DFT results

Compound & Space group & Method & Result \\
\hline
CdGe$_{2}$Na$_{2}$S$_{6}$ & Cc & HSEsol & lattice constant a 7.313 Å; lattice constant b 12.592 Å; lattice constant c 11.527 Å; cell angle β 98.85 degrees \\
MAX-phase GaNTi$_{2}$ & - & vdW-DF3-opt2 & isotropic shear modulus 113 GPa; isotropic Young's modulus 276 GPa; isotropic Poisson's ratio 0.222; elastic constant C11 309 GPa; elastic constant C12 82.7 GPa; elastic constant C13 104 GPa \\